Calculated properties

crystal, case, method, remark, result
subsurface interstitial H under the Cu(100) surface, "the most weakly bound atom of an adsorbed layer of 10.2 H atoms/nm² (6 per cell), with the others left on the surface, most stable site 2.15 to 4.3 Å deep", BEEF-vdW on rescaled rev-vdW-DF2 geometries, "the same calculation in rev-vdW-DF2 missed its lab check on pure metals; metastable, as a structure with another adatom moved lies lower; reference state: metastable, as a structure with another adatom moved lies lower", energy relative to the adsorbed state H* 0.48 eV
clean AlAs(110) slab, "reaction Sb(CH3)3(g) → Sb(CH3)2* + CH3* (dissociative adsorption; Sb(CH3)2 goes to the As atom and CH3 to the Al atom) at two bonded surface atoms (bare Al and bare As), 1.36 nm² cell", transition-state theory on rev-vdW-DF2//r2SCAN+rVV10, r2SCAN+rVV10 missed its lab check on barriers; a higher saddle may lie on the way, common logarithm of the reaction rate in s⁻¹ per open site under 1 Torr of reactant gas at 400 °C -1.8; common logarithm of the reaction rate in s⁻¹ per open site under 1 Torr of reactant gas at 550 °C -1.2; common logarithm of the reaction rate in s⁻¹ per open site under 1 Torr of reactant gas at 700 °C -0.8; base-10 logarithm of the forward reaction rate constant (s⁻¹) from the adsorbed complex at 400 °C 2.6; base-10 logarithm of the forward reaction rate constant (s⁻¹) from the adsorbed complex at 550 °C 4.6; base-10 logarithm of the forward reaction rate constant (s⁻¹) from the adsorbed complex at 700 °C 5.9